Calculated properties

HgGaBr4 (P-1, triclinic), at 1.5 GPa | B1WC | calculated minimum vertical band gap 3.489 eV
HfSn2S6 (R-3, rhombohedral) | DD-r2SCANH | calculated minimum vertical band gap 2.207 eV
CdSe (P42/mnm, tetragonal), on the lattice of CdS | HSE06 | calculated minimum vertical band gap 2.001 eV; vs expt.: unstrained CdSe (hexagonal, P63mc): band gap 1.7 eV
NaCl-type CdS, -1% uniaxial strain along [111] | PBE0 | calculated minimum vertical band gap 3.163 eV; vs expt.: unstrained CdS (wurtzite, P63mc): band gap 2.5 eV (bulk)
Na2KPS4 (I-42m, tetragonal), on the lattice of Na2TlPS4 | DD-r2SCANH | calculated minimum vertical band gap 4.961 eV
Ba2HFI2 (P-4m2, tetragonal), -0.8% uniaxial strain along [110] | DD-r2SCANH | calculated minimum vertical band gap 5.592 eV
BiGaO2S (P4mm) | rVV10 | calculated minimum vertical band gap 1.952 eV
Cu2CdSnS2Se2 (C2), +1.5% biaxial strain in the (001) plane, other dimensions held | r²SCAN (remark: doubtful: the gap is so narrow that the bands may be crossed or inverted) | calculated minimum vertical band gap 0.029 eV
Ca2CN2I2 (C2/m, monoclinic) | r²SCAN | calculated minimum vertical band gap 4.445 eV
Cu2GaBS4 (I-4, tetragonal) | PBEsol | calculated minimum vertical band gap 1.794 eV
RbMgAgTe2 (I-4m2), on the lattice of CsMgAgTe2 | r²SCAN | calculated minimum vertical band gap 1.926 eV
Li3AgCl4 (R3m, rhombohedral) | HSE06 | calculated minimum vertical band gap 4.183 eV
Cs2SnF6 (P-3m1, trigonal) | revPBE0+SOC | calculated minimum vertical band gap 8.714 eV
Rb4KH5 (R-3m, rhombohedral), -2% biaxial strain in the (0001) plane | r²SCAN | calculated minimum vertical band gap 3.383 eV
Sn3ZnO4 (Amm2, orthorhombic) | DSH | calculated minimum vertical band gap 3.099 eV
BiTeBr (P21/m) | HSE06+D3 | calculated minimum vertical band gap 2.052 eV; vs expt.: BiTeBr (P3m1): smallest direct gap 0.5 eV (295 K, absorption edge)